compound  space group  functional  E_g,dir − E_g (HSE06+SOC) [eV]  HSE06 energy gap without minus with spin-orbit interaction [eV]
InAgSeS  I2₁2₁2₁  HSE06 with spin-orbit coupling  0.00  0.03
lead oxide PbO  Cmcm  HSE06 with spin-orbit coupling  0.24  0.12
NaGaTe2  I-42d  HSE06 with spin-orbit coupling  0.00  0.20
potassium sodium antimonide KNa₂Sb  Fm-3m  HSE06 with spin-orbit coupling  0.00  0.19
yttrium magnesium telluride Y₂MgTe₄  Fd-3m  HSE06 with spin-orbit coupling  0.00  0.31
magnesium cadmium sulfide MgCd₃S₄  P-43m  HSE06 with spin-orbit coupling  0.00  0.03
Ge2SeS  P21/m  HSE06 with spin-orbit coupling  0.11  0.01
KCO2N5  P21/c  HSE06 with spin-orbit coupling  0.04  0.00
ScNaGe₂O₆  C2/c  HSE06 with spin-orbit coupling  0.07  0.00
β-In₂CdSe₄  I-4  HSE06 with spin-orbit coupling  0.00  0.15
CdAg₂SiSeS₃  Cm  HSE06 with spin-orbit coupling  0.14  0.01
cubic ZrOS  -  HSE06 with spin-orbit coupling  0.74  0.05